DFT results

According to RPBE ΔSCF on r²SCAN+rVV10 geometries, a surface Ta atom (bonded to H and 10 Ta, and to N of the adsorbate; 0.1 Å above the adsorbate-free surface's top heavy atom) beside the adsorbed product of the step N2H4 → NHNH2* + H* (N2H4 dissociates at a bond to H) on bare (110)-oriented tantalum surface (coverage 0.81 per nm²) (remark: the product may have lower forms) has a BE(Ta 4f7/2) relative to the Fermi edge with single-line experimental calibration of 22.10 eV and a Ta 4f7/2 CLS relative to the substrate component of 0.53 eV.